## shorted metal-ferroelectric-metal structure of Pca2_1 HfO2(001) with Ta(110) as top and bottom electrodes, film thickness 8 cation planes, BCC Ta electrodes strained to the film, sharp interfaces, single domain, cubic fluorite reference for P
PBEsol on r²SCAN+rVV10 geometries results
remark: the same calculation in r2SCAN+rVV10 missed its lab check; includes any change in the interface's bonding
change in the electron barrier on polarization switching (pointing away from the electrode minus toward it): -0.66 eV